formula	symmetry	system	functional	change in total magnetic moment of the cell on adding one C atom [Bohr magnetons]
Ni20Sn3B6	Fm-3m, #225	C in an interstitial position	r2SCAN	0.00